DFT results

At the PBEsol on r2SCAN geometries level, vacancy-mediated migration of manganese in orthorhombic iridium monosilicide (IrSi) [Pnma] (substitutional on the Ir site, paired with an Ir vacancy, b < a < c setting) (remark: the same calculation in r2SCAN missed its lab check) shows an E$_a$ for diffusion at constant c$_v$ of 2.79 eV.

According to LAK on r2SCAN geometries, an O atom (bonded to 4 Zn; 2.90 Å from the defect) at interstitial H (charge -1; as a hydroxyl; nearest metals Ga at 2.4 Å, Zn at 2.4 Å, Zn at 2.8 Å, Zn at 3.0 Å and Zn at 3.1 Å) in amorphous oxide of Ga and Zn in the atomic ratio 1:5 (remark: such values missed their lab check; a learned potential made the glass; metals trap two of the electrons, and in HSE06 such forms are almost never as stable as charge +1; includes a lasting rearrangement of the glass) has a ¹⁷O quadrupole coupling C_Q (eQV_zz/h) of 2.49 MHz.

According to r2SCAN-D4/SMD//B3LYP-D4, the wet-etch step in which H$_3$PO$_4$ in water breaks the Si-O bond of the SiO$_2$ cluster model Si(OH)$_3$-OSiH$_3$ (1 extra explicit H2O, etchant concentration 1 mol/L, stepwise via adduct) (remark: this method missed its lab check) has a relative Gibbs energy of the pre-reactive complex (25 °C, separated reactants as zero) of 9.1 kJ mol⁻¹, a Gibbs free energy of the first transition state (Si-O bond formation) relative to the separated reactants at 25 °C of 39.2 kJ mol⁻¹, a Gibbs free energy at 25 °C of adduct intermediate Int1 referenced to the infinitely separated reactants of 34.8 kJ mol⁻¹, a ΔG of TS2 vs. separated reactants (H transfer, 25 °C) of 65.1 kJ mol⁻¹, a ΔG(IM2) relative to isolated reactants (adduct, T = 25 °C) of 55.4 kJ mol⁻¹ and a Gibbs free energy of TS3 (Si-O bond cleavage) relative to the separated reactants at 25 °C of 61.5 kJ mol⁻¹.

At the rev-vdW-DF2 level, CCHCHCC* → CHCHC* + C2* on the Sc/Si-terminated ScSi(010) surface (lattice parameters c < a < b) (remark: this method missed its lab check) shows a transition-state energy relative to the adsorbed reactant of 0.96 eV.

According to r2SCAN+rVV10//rev-vdW-DF2, the reaction SiH3Cl* → SiH2Cl* + H* on Si-terminated C54-TiSi2(111) precovered with 3.7 N(CH3)2 per nm² (1.36 nm² cell) (remark: the same calculation in rev-vdW-DF2 missed its lab check on clean surfaces' barriers; an adsorbed state may be short-lived; it may split as it lands; no saddle, as the path falls straight to the products) has an activation energy along the proposed path, from the adsorbed reactant of 0.07 eV.

According to PBEsol on rescaled r2SCAN geometries, the complex of an interstitial N atom and a substitutional P_Ru defect in hexagonal ruthenium metal (Ru) [P6$_3$/mmc] (96-site supercell, pair separation 3.50 Å, 1 common host neighbor, N coordinated by 6 Ru) (remark: not checked against measurements; the interaction reaches far, so further shells and periodic images may matter) has a binding energy (positive for attraction) of 0.113 eV.

At the PBEsol ΔSCF on r2SCAN+rVV10 geometries level, a C atom (bonded to 3 H, and to Ga of the surface) of intact adsorbed AlMe3 on clean GaN(10$\bar{1}$0) surface (adsorption density 1.01 nm⁻²) (remark: not checked against measurements; partly dissociated, with a bond stretched by over 18%; at best metastable, as a reacted form is lower) shows a C 1s core-level shift (CLS) referenced to C coordinated by 3 H and Al in the free AlMe3 molecule of -0.23 eV.

At the PBEsol at r2SCAN's lattice level, a silicon–magnesium defect pair (SiC–MgSi) in 4H-silicon carbide [P6$_3$mc] (4H polytype, charge state -1, C_3v symmetry) shows a mean Mg–C distance (defect Mg to 3 C neighbours) of 2.036 angstrom.

At the harmonic transition-state theory on optB88-vdW//rev-vdW-DF2 level, the reaction Al(CH3)* → Al* + CH3* on Al-terminated γ-TiAl(110) precovered with 15.3 Al per nm² (periodic surface cell of 1.37 square nanometres) (remark: the same calculation in rev-vdW-DF2 missed its lab check on clean surfaces' barriers) shows a log10 k$_{fwd}$ (s⁻¹) at 200 °C of 4.8, a log10 k$_{fwd}$ (s⁻¹) at 300 °C of 6.1, a log10 k$_{fwd}$ (s⁻¹) at 400 °C of 7.1 and a base-10 logarithm of the per-site reverse rate constant in s⁻¹ at 300 °C and unit coverages of 5.9.

At the DD-PBE0 on HSE06 geometries level, a lithium–gallium defect pair (LiMg–GaMg) in B1 magnesia (Q = +1, S = 1/2, point group ~Cs) (remark: HSE06, which gave the structure, may spread the hole too far) shows a total spin population on the Ga atoms of 0.00 electrons, a total spin population on the Li atoms of 0.00 electrons, a total spin population on the Mg atoms of -0.02 electrons and a total spin population on the O atoms of 1.02 electrons.

According to HSE06, an N dangling bond (backed by two Ga and one Al) with Se in place of the N near the interface of Al2O3 on Al0.25Ga0.75N(0001) (distance from interface 2 1.3 Å, within Al$_{0.25}$Ga$_{0.75}$N, (000$\bar{1}$) N-face in contact with Al$_2$O$_3$) (remark: one site in one model) has a net spin polarization N↑ − N↓ in charge state +1 of 1 μB, a shortest bond distance from the Se atom, to a neighbouring Al, charge state +1 of 2.388 angstrom, an IAO charge of the Se atom, charge state +1 of 0.09 e and a highest Hirshfeld atomic spin density, on Se, q = +1 of 0.36 μB.

According to HSE06 on r2SCAN geometries, a hydroxyl's O at interstitial H (charge +1) in amorphous oxide of In and Zn in the atomic ratio 1:3 (remark: such values missed their lab check; a learned potential made the glass; some sites include a lasting rearrangement of the glass) has an unsigned ¹⁷O QCC (C_Q), avg. of 31 sites of 4.70 MHz, a smallest absolute ¹⁷O NQCC (C_Q) of 31 oxygen sites of 2.17 MHz, a max abs(C_Q) of ¹⁷O over 31 sites of 6.65 MHz, a site-to-site variation in the absolute ¹⁷O quadrupole coupling constant C_Q (1σ, 31 sites) of 1.13 MHz, a mean magnitude of the ¹⁷O quadrupolar coupling constant C_Q over the 6 sites coordinated by 2 In and 1 Zn of 4.13 MHz and a mean magnitude of the ¹⁷O quadrupolar coupling constant C_Q over the 4 sites coordinated by 1 In and 1 Zn of 4.68 MHz.

According to PBEsol on rescaled r2SCAN geometries, a freestanding 0.66 nm (001) film of tetragonal HfAl$_3$ [I4/mmm] (D0₂₂ structure, 3 atomic layers, Al-terminated on both faces) has a density of states at the Fermi level of 0.519 states/(eV atom).

At the LAK on r2SCAN geometries level, an In atom (bonded to 6 O; to 5 O without the defect; 3.99 Å from the defect) at an O vacancy holding one H (charge -1; as H on metal; the missing O was bonded to 3 In and 1 Ga; nearest metals Ga at 1.8 Å, In at 2.2 Å, In at 2.4 Å, In at 2.7 Å and Ga at 2.8 Å) in amorphous oxide of In and Ga in the atomic ratio 1:2 (remark: such values missed their lab check, which had only other elements; a learned potential made the glass; metals trap two of the electrons, and in HSE06 such forms are almost never as stable as charge +1; includes a lasting rearrangement of the glass) shows a nuclear quadrupole interaction constant C_Q(¹¹⁵In) of 76 MHz.

At the r2SCAN+rVV10 level, the band of the O-H stretch of OH bonded to Hf and Si (one mode per cell) at the reacting site before the step Hf-O-H* + SiH(NMe2)3 → Hf-O-SiH(NMe2)2* + HNMe2 (earlier: HfCl4 binds at O-H and loses Cl as HCl, then H2O replaces the grafted group's Cl with OH, releasing HCl (three times)) on SiO$_2$(101) (α-cristobalite, 4.9 single silanols/nm²) (slab model with a cell area of 1.6 nm²) (remark: not checked against measurements) shows an infrared intensity per cell for polarization perpendicular to the surface of 14 km/mol.

At the r2SCAN level, N on O's site near the interface of amorphous HfO2 on amorphous InGa3Zn2O8 (5.5 Å into the amorphous HfO2 from interface 1, at a site bonded to 4 Hf) (remark: one site in one model; includes a wider rearrangement of the stack; not converged with the cell's size; the same calculation in HSE06 missed its lab check) shows an effective correlation energy U_eff at charge state +4 of 0.37 eV and an effective correlation energy U_eff at charge state +3 of -0.31 eV.